Calculated properties

RPBE at r²SCAN's lattice predicts that an O interstitial defect complexed with a H interstitial defect (O$_\text{i}$–H$_\text{i}$) in diamond cubic silicon (space group Fd-3m, #227) (defect charge -1, Cs point symmetry) has a bond length H-Si (at the defect, 64-site cell, one k-point) of 1.655 Å and a bond length O-Si (the shortest at the defect, 64-site cell, one k-point) of 1.623 Å.